{"compound": "V2ICl5", "space_group": "P1", "method": "r2SCAN+U+rVV10 shifted to the HSE06 gap", "computed absorption onset relative to the band gap [eV]": 0.05, "threshold energy for direct absorption of 10 per micrometer [eV]": 2.54, "direct optical absorption coefficient α at λ = 589 nm [per μm]": 0.00, "ideal solar cell efficiency for a 0.5 μm thick absorber with direct absorption only [%]": 12.5}
{"compound": "Mo2ScCaO8", "space_group": "I-4", "method": "r2SCAN+U shifted to the HSE06 gap", "computed absorption onset relative to the band gap [eV]": 0.06, "threshold energy for direct absorption of 10 per micrometer [eV]": 2.00, "direct optical absorption coefficient α at λ = 589 nm [per μm]": 5.5, "ideal solar cell efficiency for a 0.5 μm thick absorber with direct absorption only [%]": 15.4}
{"compound": "SnAu2SrS4", "space_group": "I222", "method": "r2SCAN+rVV10 shifted to the HSE06 gap", "computed absorption onset relative to the band gap [eV]": 1.18, "threshold energy for direct absorption of 10 per micrometer [eV]": 2.96, "direct optical absorption coefficient α at λ = 589 nm [per μm]": 0.078, "ideal solar cell efficiency for a 0.5 μm thick absorber with direct absorption only [%]": 6.1}
{"compound": "BiBa4Te2Cl", "space_group": "I4/mmm", "method": "r2SCAN shifted to the HSE06 gap with spin–orbit coupling", "computed absorption onset relative to the band gap [eV]": 0.16, "threshold energy for direct absorption of 10 per micrometer [eV]": 2.06, "direct optical absorption coefficient α at λ = 589 nm [per μm]": 11, "ideal solar cell efficiency for a 0.5 μm thick absorber with direct absorption only [%]": 16.6}
{"compound": "Rb3Au3Cl8", "space_group": "C2/c", "method": "r2SCAN+rVV10 shifted to the HSE06 gap", "computed absorption onset relative to the band gap [eV]": 0.00, "threshold energy for direct absorption of 10 per micrometer [eV]": 1.12, "direct optical absorption coefficient α at λ = 589 nm [per μm]": 1.3, "ideal solar cell efficiency for a 0.5 μm thick absorber with direct absorption only [%]": 30.7}
{"compound": "NaCo5S8", "space_group": "C2/m", "method": "r2SCAN shifted to the HSE06 gap", "computed absorption onset relative to the band gap [eV]": 0.39, "threshold energy for direct absorption of 10 per micrometer [eV]": 1.54, "direct optical absorption coefficient α at λ = 589 nm [per μm]": 42, "ideal solar cell efficiency for a 0.5 μm thick absorber with direct absorption only [%]": 21.4}
{"compound": "AlPSe4", "space_group": "I222", "method": "r2SCAN+rVV10 shifted to the HSE06 gap", "computed absorption onset relative to the band gap [eV]": 0.68, "threshold energy for direct absorption of 10 per micrometer [eV]": 3.68, "direct optical absorption coefficient α at λ = 589 nm [per μm]": 0.00, "ideal solar cell efficiency for a 0.5 μm thick absorber with direct absorption only [%]": 5.8}
{"compound": "NpTmCs2Se4", "space_group": "P2/m", "method": "r2SCAN+rVV10 shifted to the HSE06 gap", "remark": "4f levels left out", "computed absorption onset relative to the band gap [eV]": 0.03, "threshold energy for direct absorption of 10 per micrometer [eV]": 2.50, "direct optical absorption coefficient α at λ = 589 nm [per μm]": 6.5, "ideal solar cell efficiency for a 0.5 μm thick absorber with direct absorption only [%]": 29.7}
{"compound": "PrSeF", "space_group": "P4/nmm", "method": "r2SCAN shifted to the HSE06 gap", "remark": "4f levels left out", "computed absorption onset relative to the band gap [eV]": 0.38, "threshold energy for direct absorption of 10 per micrometer [eV]": 3.81, "direct optical absorption coefficient α at λ = 589 nm [per μm]": 0.80, "ideal solar cell efficiency for a 0.5 μm thick absorber with direct absorption only [%]": 17.1}
{"compound": "FeCs4O4", "space_group": "P21/c", "method": "r2SCAN+U shifted to the HSE06 gap", "computed absorption onset relative to the band gap [eV]": 0.01, "threshold energy for direct absorption of 10 per micrometer [eV]": 2.40, "direct optical absorption coefficient α at λ = 589 nm [per μm]": 0.00, "ideal solar cell efficiency for a 0.5 μm thick absorber with direct absorption only [%]": 8.5}
{"compound": "SnBiS2Cl", "space_group": "C2/m", "method": "r2SCAN shifted to the HSE06 gap with spin–orbit coupling", "computed absorption onset relative to the band gap [eV]": 0.34, "threshold energy for direct absorption of 10 per micrometer [eV]": 1.28, "direct optical absorption coefficient α at λ = 589 nm [per μm]": 24, "ideal solar cell efficiency for a 0.5 μm thick absorber with direct absorption only [%]": 16.4}
{"compound": "Y3Li4SbSe8", "space_group": "R-3m", "method": "r2SCAN shifted to the HSE06 gap", "computed absorption onset relative to the band gap [eV]": 0.70, "threshold energy for direct absorption of 10 per micrometer [eV]": 2.94, "direct optical absorption coefficient α at λ = 589 nm [per μm]": 0.00, "ideal solar cell efficiency for a 0.5 μm thick absorber with direct absorption only [%]": 5.0}
{"compound": "Bi2ZnCaSr", "space_group": "Cmc21", "method": "r2SCAN+rVV10 shifted to the HSE06 gap", "computed absorption onset relative to the band gap [eV]": 0.06, "threshold energy for direct absorption of 10 per micrometer [eV]": 1.73, "direct optical absorption coefficient α at λ = 589 nm [per μm]": 19, "ideal solar cell efficiency for a 0.5 μm thick absorber with direct absorption only [%]": 8.5}
{"compound": "KTlO", "space_group": "C2/m", "method": "r2SCAN shifted to the HSE06 gap", "computed absorption onset relative to the band gap [eV]": 0.69, "threshold energy for direct absorption of 10 per micrometer [eV]": 3.16, "direct optical absorption coefficient α at λ = 589 nm [per μm]": 0.00, "ideal solar cell efficiency for a 0.5 μm thick absorber with direct absorption only [%]": 7.8}
{"compound": "RbPuGeSe3", "space_group": "P21/m", "method": "r2SCAN+rVV10 shifted to the HSE06 gap", "computed absorption onset relative to the band gap [eV]": 0.23, "threshold energy for direct absorption of 10 per micrometer [eV]": 2.27, "direct optical absorption coefficient α at λ = 589 nm [per μm]": 5.5, "ideal solar cell efficiency for a 0.5 μm thick absorber with direct absorption only [%]": 26.4}
{"compound": "Ca3In2Sb4", "space_group": "Pnnm", "method": "r2SCAN+rVV10 shifted to the HSE06 gap", "computed absorption onset relative to the band gap [eV]": 0.20, "threshold energy for direct absorption of 10 per micrometer [eV]": 1.99, "direct optical absorption coefficient α at λ = 589 nm [per μm]": 20, "ideal solar cell efficiency for a 0.5 μm thick absorber with direct absorption only [%]": 9.7}
{"compound": "TlRbGeSeS2", "space_group": "C2/m", "method": "r2SCAN+rVV10 shifted to the HSE06 gap", "computed absorption onset relative to the band gap [eV]": 0.46, "threshold energy for direct absorption of 10 per micrometer [eV]": 2.90, "direct optical absorption coefficient α at λ = 589 nm [per μm]": 0.00, "ideal solar cell efficiency for a 0.5 μm thick absorber with direct absorption only [%]": 6.7}
{"compound": "YPTe", "space_group": "Pnma", "method": "r2SCAN shifted to the HSE06 gap", "computed absorption onset relative to the band gap [eV]": 0.50, "threshold energy for direct absorption of 10 per micrometer [eV]": 1.16, "direct optical absorption coefficient α at λ = 589 nm [per μm]": 16, "ideal solar cell efficiency for a 0.5 μm thick absorber with direct absorption only [%]": 9.2}
{"compound": "NaGe3AsP2", "space_group": "Pmc21", "method": "r2SCAN shifted to the HSE06 gap", "computed absorption onset relative to the band gap [eV]": 0.31, "threshold energy for direct absorption of 10 per micrometer [eV]": 2.70, "direct optical absorption coefficient α at λ = 589 nm [per μm]": 1.9, "ideal solar cell efficiency for a 0.5 μm thick absorber with direct absorption only [%]": 18.7}
{"compound": "RuBiS", "space_group": "P21/c", "method": "r2SCAN shifted to the HSE06 gap", "computed absorption onset relative to the band gap [eV]": 0.05, "threshold energy for direct absorption of 10 per micrometer [eV]": 1.23, "direct optical absorption coefficient α at λ = 589 nm [per μm]": 40, "ideal solar cell efficiency for a 0.5 μm thick absorber with direct absorption only [%]": 30.4}
{"compound": "Bi2LaLi3", "space_group": "P-3m1", "method": "r2SCAN shifted to the HSE06 gap", "computed absorption onset relative to the band gap [eV]": 0.76, "threshold energy for direct absorption of 10 per micrometer [eV]": 1.33, "direct optical absorption coefficient α at λ = 589 nm [per μm]": 44, "ideal solar cell efficiency for a 0.5 μm thick absorber with direct absorption only [%]": 4.2}
{"compound": "In2Ba5Sb6", "space_group": "Pbam", "method": "r2SCAN+rVV10 shifted to the HSE06 gap", "computed absorption onset relative to the band gap [eV]": 0.49, "threshold energy for direct absorption of 10 per micrometer [eV]": 1.63, "direct optical absorption coefficient α at λ = 589 nm [per μm]": 22, "ideal solar cell efficiency for a 0.5 μm thick absorber with direct absorption only [%]": 9.2}
{"compound": "NpMg2Rb3S6", "space_group": "C2/m", "method": "r2SCAN+rVV10 shifted to the HSE06 gap", "computed absorption onset relative to the band gap [eV]": 0.30, "threshold energy for direct absorption of 10 per micrometer [eV]": 2.81, "direct optical absorption coefficient α at λ = 589 nm [per μm]": 0.81, "ideal solar cell efficiency for a 0.5 μm thick absorber with direct absorption only [%]": 16.3}
{"compound": "MnNdSbO", "space_group": "P4/nmm", "method": "r2SCAN shifted to the HSE06 gap", "remark": "4f levels left out", "computed absorption onset relative to the band gap [eV]": 0.37, "threshold energy for direct absorption of 10 per micrometer [eV]": 2.31, "direct optical absorption coefficient α at λ = 589 nm [per μm]": 5.6, "ideal solar cell efficiency for a 0.5 μm thick absorber with direct absorption only [%]": 22.0}